First-principles data

NiZr2 (C2/m) / r2SCAN / average Bader volume of Zr: 18.5 Å3 / average Bader volume of Ni: 19.4 Å3
SrTlNaI4 (Imma) / r²SCAN+rVV10 / average Bader volume of Na: 11.0 Å3 / average Bader volume of Tl: 32.6 Å3 / average Bader volume of Sr: 21.0 Å3 / average Bader volume of I: 56.0 Å3
Bi2PdSr (Cmcm) / r²SCAN+rVV10 / average Bader volume of Sr: 21.9 Å3 / average Bader volume of Pd: 24.2 Å3 / average Bader volume of Bi: 35.4 Å3
Au3FeTi8 (P4/mmm) / r2SCAN / average Bader volume of Ti: 13.1 Å3 / average Bader volume of Fe: 17.9 Å3 / average Bader volume of Au: 23.0 Å3
Ta3Nb2 (I4/mmm) / r2SCAN / average Bader volume of Ta: 18.6 Å3 / average Bader volume of Nb: 17.2 Å3
Fr2Be3S4 (Ibam) / r2SCAN / average Bader volume of Fr: 35.4 Å3 / average Bader volume of Be: 2.2 Å3 / average Bader volume of S: 31.5 Å3
GaFeLa3S7 (P6_3) / r2SCAN / average Bader volume of La: 20.8 Å3 / average Bader volume of Fe: 10.9 Å3 / average Bader volume of Ga: 11.8 Å3 / average Bader volume of S: 27.0 Å3
SnGaZr4N2 (P-6m2) / r2SCAN / average Bader volume of Zr: 14.4 Å3 / average Bader volume of Ga: 23.9 Å3 / average Bader volume of Sn: 27.1 Å3 / average Bader volume of N: 12.6 Å3
NiInHfTe3 (P21/m) / r²SCAN+rVV10 / average Bader volume of Ni: 14.4 Å3 / average Bader volume of In: 27.5 Å3 / average Bader volume of Hf: 14.7 Å3 / average Bader volume of Te: 35.1 Å3
CoFe2Zr3 (Cmmm) / r2SCAN / average Bader volume of Zr: 14.5 Å3 / average Bader volume of Fe: 18.2 Å3 / average Bader volume of Co: 18.4 Å3
CsMgZnCl5 (C2/c) / r²SCAN+rVV10 / average Bader volume of Cs: 36.0 Å3 / average Bader volume of Mg: 5.7 Å3 / average Bader volume of Zn: 12.6 Å3 / average Bader volume of Cl: 32.5 Å3
Sr2NiSi (R3m) / r²SCAN+rVV10 / average Bader volume of Sr: 35.3 Å3 / average Bader volume of Ni: 22.2 Å3 / average Bader volume of Si: 27.3 Å3
Cu4Ho3Ge4 (Immm) / r2SCAN / average Bader volume of Ho: 15.8 Å3 / average Bader volume of Cu: 14.3 Å3 / average Bader volume of Ge: 21.0 Å3
Mn2YLaSi2C (Cm) / r2SCAN / average Bader volume of La: 20.8 Å3 / average Bader volume of Y: 15.5 Å3 / average Bader volume of Mn: 13.4 Å3 / average Bader volume of Si: 22.8 Å3 / average Bader volume of C: 15.2 Å3
C13H13FO4 (P2_1) / r²SCAN+rVV10 / average Bader volume of C: 8.7 Å3 / average Bader volume of H: 6.2 Å3 / average Bader volume of O: 13.5 Å3 / average Bader volume of F: 15.8 Å3
ordered SnTe0.75Se0.25 (Cmmm) / r²SCAN+rVV10 / average Bader volume of Sn: 25.3 Å3 / average Bader volume of Te: 37.0 Å3 / average Bader volume of Se: 31.5 Å3